First-principles data

PBEsol on r²SCAN geometries gives Se on Si's site at the single Shockley stacking fault (4,2) on (0001) in SiC [P63mc] (6H polytype, Zhdanov numbers counted towards the Si face, charge 0) (remark: not checked against measurements; a lower structure may be missing) a segregation energy (on the site nearest the fault plane, negative if bound) of 0.167 eV and a segregation energy (on the lowest site near the fault, negative if bound) of -0.011 eV. scalar-relativistic r²SCAN gives an isolated pair of neutral Ne and Ta atoms (lowest electronic state found, relative to the separate atoms) (remark: not checked against measurements; lacks spin-orbit coupling, which matters here) an interaction energy (1.4 Å apart) of 13.29 eV, an interaction energy (1.5 Å apart) of 8.526 eV, an interaction energy (1.6 Å apart) of 5.541 eV, an interaction energy (1.8 Å apart) of 2.279 eV, an interaction energy (2 Å apart) of 0.996 eV and an interaction energy (2.2 Å apart) of 0.494 eV. scalar-relativistic ωB97M-V gives a pair of neutral Kr and In atoms in vacuum (spin treatment: unrestricted, state: lowest found) (remark: unlike r2SCAN's) a net number of unpaired spins (0.6 Å apart) of 1 and a net number of unpaired spins (0.7 Å apart) of 1. transition-state theory on ωB97M-V//r²SCAN+rVV10 gives the reaction O-GaMe2* + NH3 → O-GaMe(NH2)* + CH4 (co-reactant's ligand exchange; following O-H* + GaMe3 → O-GaMe2* + CH4; the grafted Ga is bonded to one O and one OH of the surface) on silanol-terminated SiO2(101) in the α-cristobalite structure, αOH = 4.9 OH/nm² (single silanols only) (1.63 nm² slab cell) (remark: r2SCAN+rVV10 missed its lab check on barriers) a log10 of the rate of crossing the barrier in s⁻¹ (from the gas at 1 Torr, per free site, 200 °C) of -3.8, a log10 of the rate of crossing the barrier in s⁻¹ (from the gas at 1 Torr, per free site, 300 °C) of -2.9, a log10 of the rate of crossing the barrier in s⁻¹ (from the gas at 1 Torr, per free site, 400 °C) of -2.2, a log10 of the rate constant of crossing the barrier in s⁻¹ (from the adsorbed state, 100 °C) of -7.3, a log10 of the rate constant of crossing the barrier in s⁻¹ (from the adsorbed state, 200 °C) of -3.4 and a log10 of the rate constant of crossing the barrier in s⁻¹ (from the adsorbed state, 300 °C) of -0.9. scalar-relativistic Hartree-Fock gives a pair of neutral Sb and Re atoms in vacuum (spin treatment: unrestricted, state: lowest found) (remark: unlike r2SCAN's) a net number of unpaired spins (1.4 Å apart) of 2, a net number of unpaired spins (1.5 Å apart) of 6, a net number of unpaired spins (1.6 Å apart) of 6, a net number of unpaired spins (1.8 Å apart) of 2, a net number of unpaired spins (2 Å apart) of 4 and a net number of unpaired spins (2.2 Å apart) of 4. ωB97M-V//ωB97X-D3(BJ) gives the gas-phase reaction Si(OCH3)3(CH2CH2CH3) + B(OH)(OSiH3)2 → Si(OCH3)2(CH2CH2CH3)(OB(OSiH3)2) + CH3OH (second reactant: a molecular model of boron's hydroxyl; surface modeled: silica) (remark: not checked against measurements) an activation enthalpy at 298 K (from separated reactants, singlet path) of 79.0 kJ/mol. HSE06 predicts that a Ge dangling bond (backed by two Si and one Ge) with added H near the interface of SiO2 on relaxed Si0.75Ge0.25(001) (1.4 Å deep in Si0.75Ge0.25, measured from interface 1) (remark: one site in one model; a lower structure may be missing; this method missed its lab check) has a binding energy (positive if bound) relative to a free H atom (charge 0 before and after) of 3.03 eV, a binding energy (positive if bound) relative to a free H atom (Fermi level at the VBM of Si0.75Ge0.25) of 2.87 eV, a binding energy (positive if bound) relative to a free H atom (Fermi level at mid-gap of Si0.75Ge0.25) of 3.03 eV and a binding energy (positive if bound) relative to a free H atom (Fermi level at the CBM of Si0.75Ge0.25) of 2.82 eV. RPBE + Boltzmann transport gives Ti2AlC MAX phase [P63/mmc] (remark: the same calculation in r2SCAN missed its lab check) an electron mean free path at 295 K, as ρλ over the phonon-limited resistivity (along a) of 14.1 nm, an electron mean free path at 295 K, as ρλ over the phonon-limited resistivity (along c) of 15.2 nm, a current-weighted electron mean free path at 295 K (along a) of 14.7 nm and a current-weighted electron mean free path at 295 K (along c) of 15.6 nm. r2SCAN predicts that InGaZnO4 (space group R3m) with 6.25% Tl substitution on the In sublattice (7.7×10²⁰ cm⁻³) (crystal with separate Ga and Zn layers, periodically repeated neutral dopants, lattice parameters fixed at the undoped r2SCAN values) (remark: not checked against measurements) has a mean linear lattice strain if the cell were freed of 0.097 %, a lattice strain along c if the cell were freed of 0.035 %, a lattice strain perpendicular to c if the cell were freed of 0.128 %, a linear lattice strain per dopant density of 1.26 Å³ and a computed change in the band gap from the dopants' lattice strain alone of -0.010 eV. HSE06 ΔSCF on r²SCAN geometries gives an O atom (neighbours Ga at 1.83 Å (which has 4 O), Ga at 1.90 Å (4 O), Ga at 2.06 Å (5 O); 2.39 Å from the defect) at an O vacancy holding one H (charge +1; as H on metal; the missing O was bonded to 4 Ga; nearest metals Ga at 1.8 Å, Ga at 2.1 Å, Ga at 2.2 Å, Ga at 2.3 Å and Ga at 3.4 Å) in amorphous form of Ga2O3 (remark: not checked against measurements; a learned potential made the glass; without the cell's charged background, about 0.2 eV higher per unit of positive charge) a core-level O 1s binding-energy shift (relative to its element's mean in the defect-free film) of 0.38 eV. RPBE-D3//r²SCAN+rVV10 predicts that HCOOH adsorbed on Si(110)-(1×1)-H with monolayer H termination of the top Si atoms (coverage 0.80 per nm², reacted: CH3O2 (with H from the surface, on Si)) (remark: not checked against measurements; other products may be lower) has a reactive adsorption energy from the gas (negative if exothermic) of -0.78 eV. r²SCAN+rVV10 predicts that dimethylbis(methylcyclopentadienyl)hafnium adsorbed on a full inhibitor layer of bis(dimethylamino)dimethylsilane (bound by SiMe2(NMe2)2 + H* → SiC4H12N* + C2H7N; 1.7 per nm²) on a-HfO2 with an OH site density of 6.7 sites/nm² (lateral cell area: 1.19 nm²) (remark: not checked against measurements; crowded by its periodic images; one patch of a glass that a learned potential made) has a molecular adsorption energy (negative if bound) of -0.67 eV. rev-vdW-DF2 gives HN(CH3)2(ads) → CH3NHCH2(ads) + H(ads) on the Ir(111) surface (remark: this method missed its lab check) an activation barrier from the adsorbed reactant of 0.77 eV and an energy of the transition state relative to the gas-phase reactant of -0.79 eV. HSE06 (relaxed in HSE06) gives an O vacancy in amorphous In-Ga oxide (In:Ga = 1:2) (mean over sites) (remark: a learned potential made the glass; not checked against measurements) a lowest single-hop barrier (charge +2, the vacancy moves) of 0.72 eV. harmonic transition-state theory on rev-vdW-DF2 predicts that the reaction Ru(CH3C(CH2)C(CH2)CH2)(CO)3* → Ru(CO)3* + CH3C(CH2)C(CH2)CH2* on Ru/Si-terminated CsCl-type RuSi(110) (remark: this method missed its lab check on barriers) has a log10 of the forward rate constant in s⁻¹ (200 °C) of 5.3, a log10 of the forward rate constant in s⁻¹ (300 °C) of 6.8, a log10 of the forward rate constant in s⁻¹ (400 °C) of 7.8 and a log10 of the backward rate constant in s⁻¹ (300 °C, per site at unit coverages) of 5.5. r²SCAN+rVV10 gives the reaction Zn(CH3)2(g) → ZnCH3* + CH3* (dissociative adsorption) at the two atoms of one dimer (bare As and bare As) on clean GaAs(001)-c(4×4)β (the dimer is the middle one of its block, 1.28 nm² cell) (remark: not checked against measurements; other bonds change too) a reaction energy (from the separated reactants to the product) of -1.15 eV. RPBE on rescaled rev-vdW-DF2 geometries predicts that Ge-doped W(110) (one substitutional dopant, site 2.2 Å below the surface) (remark: the same calculation in rev-vdW-DF2 missed its lab check on pure metals) has a substitution energy (Ge taken from solid Ge, W returned to solid W) of 1.36 eV and a segregation energy (from the like site 4.4 Å deep, negative if this site is favored) of 0.17 eV. r²SCAN+rVV10 predicts that a parallel bilayer of WSe2 with its upper layer shifted 5/12 of the cell's long diagonal from AbA AbA stacking (at -1% biaxial strain, sites lettered from the bottom, anions in capitals, AbA BcB is at 1/3) (remark: not checked against measurements) has an energy relative to AbA BcB stacking of 7.75 meV per unit cell, an interlayer spacing between the facing atomic planes of 3.355 Å and an electrostatic potential step (vacuum above minus below) of -28.4 mV. RPBE//rev-vdW-DF2 predicts that the reaction Mo(C6H6)(NH2)* → Mo(C6H6)* + NH2* on Mo/N-terminated β-Mo2N(001) has an activation barrier from the adsorbed reactant of 0.72 eV. B2GP-PLYP-D3(BJ)//ωB97X-D3(BJ) gives the gas-phase dissociative ionization e⁻ + SeMeBr → SeMe + Br⁺ + 2 e⁻ (remark: not checked against measurements) a thermochemical threshold energy at 0 K of 13.80 eV. detailed balance with unit sticking on optB88-vdW//rev-vdW-DF2 predicts that the AlF3 adsorbate on Mo(111) (remark: the same calculation in rev-vdW-DF2 missed its lab check on binding energies) has a log10 of the desorption rate constant in s⁻¹ (200 °C) of -16.4, a log10 of the desorption rate constant in s⁻¹ (300 °C) of -10.6 and a log10 of the desorption rate constant in s⁻¹ (400 °C) of -6.6. r²SCAN+rVV10//rev-vdW-DF2 predicts that solid Ti(C8H14NO2)2(OiPr)2 (C8H14NO2 has SMILES CCN(CC)C(=O)C=C(C)[O-]) (molecular crystal, sp. gr. P21/c, Z(primitive) = 4, assumed isotypic with the Zr analogue) (remark: the same calculation in rev-vdW-DF2 missed its lab check on differences between like compounds) has a static sublimation energy (no vibrations) of 183.7 kJ/mol and a sublimation enthalpy at 298 K (estimated as the static energy minus 2RT) of 178.8 kJ/mol. transition-state theory on HSE06-D3(BJ)//r²SCAN+rVV10 predicts that the reaction O-H* + Hf(NMe2)4 → O-Hf(NMe2)3* + HNMe2 (Hf(NMe2)4 = tetrakis(dimethylamido)hafnium) at a full inhibitor layer of acetic acid (bound by AcOH + OH* → C2H3O2* + H2O; 5.4 per nm²) on a-Al2O3 with an OH site density of 7.2 sites/nm² (1.11 nm² supercell, gas pressure 10 Pa) (remark: not checked against measurements; one patch of a glass that a learned potential made; the reference layer relaxed to a lower form; the slab has a lower form; with estimated vibrations) has a Arrhenius activation energy of the reaction from the adsorbed state (250 °C) of 2.22 eV, a log10 of the rate constant of the reaction from the adsorbed state in s⁻¹ (250 °C) of -8.2 and a log10 of the reaction probability per collision (250 °C) of -22.8. LAK on r²SCAN geometries predicts that an O atom (bonded to 2 Ga and 1 Zn; 3.87 Å from the defect) at an O vacancy holding two H (charge +2; as one H on metal and a hydroxyl; the missing O was bonded to 2 Ga and 1 Zn; nearest metals Ga at 1.8 Å, Ga at 1.9 Å, Zn at 2.3 Å, Zn at 2.7 Å and Zn at 3.6 Å) in amorphous GaZnO_x (Ga/Zn = 1/2) (remark: such values missed their lab check; a learned potential made the glass) has a quadrupole coupling C_Q of ¹⁷O of 5.19 MHz. harmonic transition-state theory on r²SCAN+rVV10//rev-vdW-DF2 gives O loss from CO2* to give CO* and O* on the N-terminated (10-11) facet of epsilon-TaN (remark: the same calculation in rev-vdW-DF2 missed its lab check on barriers) a log10 of the forward rate constant in s⁻¹ (200 °C) of 11.7, a log10 of the forward rate constant in s⁻¹ (300 °C) of 12.0, a log10 of the forward rate constant in s⁻¹ (400 °C) of 12.2, a log10 of the backward rate constant in s⁻¹ (300 °C, per site at unit coverages) of 3.6 and a log10 of the reaction probability per collision from the gas (300 °C) of 0.0. RPBE//rev-vdW-DF2 gives an adlayer of MoCp on Mo/Si-terminated tetragonal MoSi2(110) (1.61 nm² cell) (remark: not checked against measurements; at best metastable in rev-vdW-DF2; a forced packing, past saturation; lies above a mixture of thinner and denser layers in rev-vdW-DF2) a mean formation energy per adsorbate (5.0 per nm², against Mo(s), CH4(g) and H2(g)) of 7.51 eV. scalar-relativistic LDA predicts that a pair of neutral Nb and Mo atoms in vacuum (spin treatment: unrestricted, state: lowest found) (remark: unlike r2SCAN's) has a net number of unpaired spins (0.4 Å apart) of 3. r2SCAN predicts that a trivalent silicon defect (bonded to two Si and one O) capped with H near the (001) Si/Al2O3 interface (0.6 Å inside the Si from interface 2, where its bottom (001) surface meets Al2O3) (remark: one site in one model; a lower structure may be missing; the same calculation in HSE06 missed its lab check) has a binding energy (positive if bound) relative to a free H atom (charge 0 before and after) of 3.52 eV, a binding energy (positive if bound) relative to a free H atom (Fermi level at the VBM of Si) of 3.52 eV, a binding energy (positive if bound) relative to a free H atom (Fermi level at mid-gap of Si) of 3.42 eV and a binding energy (positive if bound) relative to a free H atom (Fermi level at the CBM of Si) of 3.04 eV. rev-vdW-DF2 gives atomic Si adsorbed on Si-terminated ZrSi2(021) (axes c < a < b) a net Bader charge on the adsorbate of -0.11 e, a work function change on adsorption (one adsorbate per 0.92 nm²) of 0.01 eV and a highest harmonic wavenumber of the adsorbate of 322 cm-1. ωB97M-V/C-PCM//B3LYP-D4 with no outer waters gives the aqueous half-reaction [CrO2Cl2(OH)]⁻ + H2O + 3 H⁺ + 3 e⁻ ⇌ [CrCl2(OH)2(H2O)2]⁻ (remark: the same calculation in ωB97M-V/SMD missed its lab check) a standard reduction potential vs SHE of 1.54 V. PBEsol predicts that a free-standing 1.95 nm diameter [110] nanowire of Pt [Fm-3m] (55 atoms per repeat, 300 K, current along the wire) (remark: not checked against measurements; the k-mesh may miscount a channel) has a ballistic conductance (Fermi level shifted by -0.2 eV) of 52.6 G₀, a ballistic conductance (Fermi level shifted by -0.1 eV) of 53.5 G₀, a ballistic conductance (Fermi level shifted by +0.1 eV) of 45.4 G₀ and a ballistic conductance (Fermi level shifted by +0.2 eV) of 43.0 G₀. RPBE predicts that Ru at the Σ13 (431)[-111] symmetric tilt grain boundary in fcc Cu (one solute atom per 0.98 nm²) (remark: the same calculation in r2SCAN missed its lab check) has a segregation energy from a substitutional site in bulk Cu (negative if bound) (most stable site) of 0.01 eV.